Calculated properties

Calculations on cubic perovskite BaZrO3 (started as Amm2) with rigid-ion Morse (force field) yield a total energy with respect to the Pm-3m structure of 0.00 meV per atom.